First-principles data

C3H12InN in R3m, at 3 GPa; rVV10; me*: 2.09 m₀
CoCuAl in P3m1, #156; PET-OMat-S (machine-learned potential); ΔHf: 0.01 eV atom⁻¹
Na₂InAlSe₄ in I4̄, #82; PET-OMAD-S+D3(BJ) (machine-learned potential) (remark: doubtful: it relaxed to a cell whose proportions differ from the given one's by over 8%); softest optical mode frequency at q = 0 (negative if unstable): 67.40 cm⁻¹
Nb4V2Mo3 in P-3m1, -1% biaxial strain in the (0001) plane; PBEsol (remark: doubtful); strain energy: 2.164 meV per atom
V3PtB4 in Pmmm, +3% biaxial strain in the (001) plane; LAK; density of states within about 0.2 eV of the Fermi energy: 0.675 states/eV per atom
Nb₈Au in I4/mmm, #139, +1% equibiaxial strain in (001); r2SCAN; strain perpendicular to the (001) plane: -1.061 %
PtPd4Ag3Au in Imm2, +2.25% shear strain between [001] and [100]; r2SCAN; density of states within about 0.2 eV of the Fermi energy: 0.502 states/eV per atom; strain energy: 1.760 meV per atom; shear stress: 1.610 GPa
Li₂Ba₂AsBi in P6̄m2, #187; PBEsol; average volume per atom: 29.2 Å^3/atom
Zn3S2Se in P-4m2; WC; calculated band gap: 1.56 eV
CaNa₂I₄ in C2/m, #12; evGW0@r2SCAN; calculated smallest valence-to-conduction band gap at the same k-point: 6.222 eV
K₂SrSb₂O₇ in I4/mmm, #139; PBEsol; average volume per atom: 14.3 Å^3/atom
LiRuC₂O₆ in R3̄, #148; PBEsol; magnetic moment: 0.10 μB per atom
SnSbAs2 in R3m; r2SCAN+rVV10; average volume per atom: 25.5 Å^3/atom
orthorhombic CHN in Imm2, #44; rVV10 (remark: doubtful: it relaxed to a cell whose proportions differ from the given one's by over 8%); ΔHf: 0.21 eV atom⁻¹
TaTcIrAl in P-43m; optB88-vdW (remark: doubtful: it includes the strain energy of another functional's geometry); ΔHf: -0.71 eV atom⁻¹
Sc₃HfZn₄ in P4/mmm, #123; MACE-MPA-0 (machine-learned potential); elastic constant C44: 70.51 GPa; Poisson's ratio from the Hill-averaged bulk and shear moduli: 0.244; polycrystalline longitudinal elastic wave velocity vl: 4.435 km/s; transverse acoustic velocity vT in polycrystalline form: 2.582 km/s; elastic Debye temperature θD: 323.1 K
Au3Cu2 in R-3m; HISS; calculated band gap: 0.00 eV
VGaF₃ in Pm3̄m, #221, +1% equibiaxial strain in (001); r2SCAN0; largest local spin magnetic moment μ_spin: 2.432 μ_B; strain energy: 1.643 meV per atom; mean biaxial stress (tension positive): 1.838 GPa
ordered Hf₀.₂₅Zr₀.₇₅N in C2/m, #12, uniaxially strained by -0.75% along [100]; SevenNet-l3i5 (machine-learned potential); strain energy: 0.542 meV per atom; stress along the uniaxial loading direction (positive for tension): -1.911 GPa
Ba₂Zn₂GeSn in P6̄m2, #187, uniaxially strained by +3% along [0001]; r2SCAN; mean lateral strain ε_lat: -0.481 %
CsTlVF₂Br₄ in I4̄m2, #119; PBEsol; ΔHf: -1.71 eV atom⁻¹
FeCoNi₂B₄ in Pm, #6, uniaxially strained by -1.5% along [100]; r2SCAN; density of states within about 0.2 eV of the Fermi energy: 0.382 states/eV per atom; strain energy: 2.173 meV per atom; stress along the uniaxial loading direction (positive for tension): -6.094 GPa
Mn2Fe3Pd2Ni3 in P4/mmm; HSE06; calculated band gap: 0.00 eV
MgZn₂HgSe₄ in Aem2, #39; PET-OMAD-S (machine-learned potential); ΔHf: -0.68 eV atom⁻¹